Computed values

Crystal  System  Method  Remark  Result
pair of neutral S and Co atoms in vacuum  pair energy minus the sum of the isolated-atom energies, lowest state found  scalar-relativistic Hartree-Fock  not checked against measurements  interaction energy at a separation of 1.1 Å 39.42 eV; interaction energy at a separation of 1.2 Å 26.15 eV; interaction energy at a separation of 1.3 Å 16.97 eV; interaction energy at a separation of 1.4 Å 10.78 eV; interaction energy at a separation of 1.5 Å 6.584 eV; interaction energy at a separation of 1.6 Å 3.748 eV
an isolated pair of neutral Se and Tl atoms  lowest electronic state found, relative to the separate atoms  scalar-relativistic ωB97M-V  not checked against measurements  interaction energy at a separation of 0.35 Å 9448.5 eV; interaction energy at a separation of 0.4 Å 6525.4 eV; interaction energy at a separation of 0.45 Å 4609.4 eV; interaction energy at a separation of 0.5 Å 3283.1 eV; interaction energy at a separation of 0.6 Å 1751.4 eV; interaction energy at a separation of 0.7 Å 1012.4 eV
pair of neutral Y and Pb atoms in vacuum  pair energy minus the sum of the isolated-atom energies, lowest state found  scalar-relativistic ωB97M-V  not checked against measurements; lacks spin-orbit coupling, which matters here  interaction energy at a separation of 1.1 Å 189.0 eV; interaction energy at a separation of 1.2 Å 126.9 eV; interaction energy at a separation of 1.3 Å 86.55 eV; interaction energy at a separation of 1.4 Å 59.52 eV; interaction energy at a separation of 1.5 Å 40.91 eV; interaction energy at a separation of 1.6 Å 27.89 eV
pair of neutral Tc and Rh atoms in vacuum  pair energy minus the sum of the isolated-atom energies, lowest state found  scalar-relativistic LDA  not checked against measurements  interaction energy at a separation of 1.3 Å 34.78 eV; interaction energy at a separation of 1.4 Å 17.78 eV; interaction energy at a separation of 1.5 Å 7.555 eV; interaction energy at a separation of 1.6 Å 1.568 eV; interaction energy at a separation of 1.8 Å -3.513 eV; interaction energy at a separation of 2 Å -5.068 eV
pair of neutral Mg and Nb atoms in vacuum  pair energy minus the sum of the isolated-atom energies, lowest state found  scalar-relativistic PBE0  not checked against measurements  interaction energy at a separation of 1.8 Å 4.683 eV; interaction energy at a separation of 2 Å 1.975 eV; interaction energy at a separation of 2.2 Å 0.591 eV; interaction energy at a separation of 2.4 Å -0.062 eV; interaction energy at a separation of 2.6 Å -0.359 eV
pair of neutral Rh and Os atoms in vacuum  pair energy minus the sum of the isolated-atom energies, lowest state found  scalar-relativistic MP2  not checked against measurements  interaction energy at a separation of 0.4 Å 7721.9 eV
pair of neutral S and Pb atoms in vacuum  pair energy minus the sum of the isolated-atom energies, lowest state found  scalar-relativistic Hartree-Fock  not checked against measurements  interaction energy at a separation of 0.7 Å 651.4 eV; interaction energy at a separation of 0.8 Å 396.4 eV; interaction energy at a separation of 0.9 Å 246.8 eV
pair of neutral Xe and Pb atoms in vacuum  pair energy minus the sum of the isolated-atom energies, lowest state found  scalar-relativistic MP2  not checked against measurements  interaction energy at a separation of 0.45 Å 6580.1 eV; interaction energy at a separation of 0.5 Å 4798.4 eV; interaction energy at a separation of 0.6 Å 2701.1 eV; interaction energy at a separation of 0.7 Å 1582.8 eV; interaction energy at a separation of 0.8 Å 977.1 eV; interaction energy at a separation of 0.9 Å 619.4 eV
pair of neutral Mg and Mo atoms in vacuum  pair energy minus the sum of the isolated-atom energies, lowest state found  scalar-relativistic Hartree-Fock  not checked against measurements  interaction energy at a separation of 0.5 Å 1012.1 eV; interaction energy at a separation of 0.6 Å 560.9 eV; interaction energy at a separation of 0.7 Å 336.9 eV; interaction energy at a separation of 0.8 Å 219.2 eV; interaction energy at a separation of 0.9 Å 148.4 eV; interaction energy at a separation of 1 Å 101.6 eV
an isolated pair of neutral Ca and Cd atoms  lowest electronic state found, relative to the separate atoms  scalar-relativistic PBE0  not checked against measurements  interaction energy at a separation of 2 Å 5.046 eV; interaction energy at a separation of 2.2 Å 2.979 eV; interaction energy at a separation of 2.4 Å 1.821 eV; interaction energy at a separation of 2.6 Å 0.970 eV; interaction energy at a separation of 2.8 Å 0.463 eV; interaction energy at a separation of 3 Å 0.170 eV
pair of neutral Cl and Pb atoms in vacuum  pair energy minus the sum of the isolated-atom energies, lowest state found  scalar-relativistic ωB97M-V  not checked against measurements  interaction energy at a separation of 0.7 Å 677.9 eV; interaction energy at a separation of 0.8 Å 411.7 eV; interaction energy at a separation of 0.9 Å 258.0 eV
pair of neutral Be and O atoms in vacuum  pair energy minus the sum of the isolated-atom energies, lowest state found  scalar-relativistic CCSD(T)  not checked against measurements; less sure, as one determinant describes the pair poorly  interaction energy at a separation of 0.07 Å 4337.3 eV; interaction energy at a separation of 0.1 Å 2628.5 eV; interaction energy at a separation of 0.125 Å 1872.4 eV